Computed values

r2SCAN meta-GGA run on intermetallic YMnAl2 (space group No. 63) finished: yttrium electric field gradient (Vzz) = -2.90 ×10²¹ V/m², Y quadrupolar asymmetry parameter ηQ = 0.37, manganese electric field gradient (Vzz) = 2.31 ×10²¹ V/m², Mn quadrupolar asymmetry parameter ηQ = 0.90, absolute value of eQV_zz/h at the manganese nucleus = 18.4 MHz, maximum manganese nuclear quadrupole resonance (NQR) frequency = 4.96 MHz